Computed values

r2SCAN gives L21 Ni2VAl a G-modulus of 64 GPa and an E of 175 GPa.

r2SCAN+D4 predicts that YInSe3 (space group R3m, rhombohedral) has a density ρ of 5.07 g/cm^3 and a ΔE vs. competing phases of 24 meV/atom.

r2SCAN predicts that the (1 1 -1) face of LiCa7V8O16 (space group C2/m, monoclinic) has a γ_surf of 1.4 J/m².

HSE06 predicts that In3WO7 (space group Cmcm, orthorhombic) has a computed electronic band gap of 0.0 eV.

r2SCAN gives CsCl-type LaIn a density ρ of 6.80 g/cm^3, a ΔE vs. competing phases of 19 meV/atom, a crystal binding energy relative to isolated atoms of 3.81 eV per atom and a D(EF) of 0.42 per eV per atom.

r2SCAN gives the (1 0 7) face of Zr4Cu3 (space group I4/mmm, tetragonal) (slab: large) an adsorption energy E_ads of H at the r2SCAN level of -1.26 eV.

r2SCAN gives RuAl4 (space group P-421c, tetragonal) a heat of formation of -0.4 eV per atom.

r2SCAN with independent particles and HSE06's gap, where absorption reaches 1 per μm predicts that Lu2MoO6 (space group C2/c, monoclinic) (gap: HSE06, wavelength: 589, thickness: 500) (remark: 0.59 eV above the gap) has an optical absorption edge taken at α = 1 μm⁻¹ of 3.78 eV.